## TiNbSi in P-62m, (10-10) surface, 17.6 Å film
DFT-HSE06 results
calculated bandgap energy: 0.0 eV

## CoAsTe in #198
HISS results
calculated bandgap energy: 1.3 eV